r2SCAN gives MgHgSi2N4 (I-4) a bulk modulus of 188 GPa. r2SCAN predicts that SrZr4N5 (C2/m) has an energy of formation of -1.74 eV/atom.